compound; space group; method; calculated min. direct gap [eV]; ρ_calc [g cm⁻³]; ΔE vs. competing phases [meV atom⁻¹]
PbSb2O6-type strontium metaantimonate; P3̄1m; HSE06; 5.14; 5.43; -127